DFT results

Crystal, System, Functional, O–O bond length at the defect [Å]
β-Ga2O3, "O_i-Ge_Ga pair, C1-symmetric configuration at the Ga (CN 6) and O (CN 3) positions, charge +1", HSE06 at r²SCAN's lattice, 1.400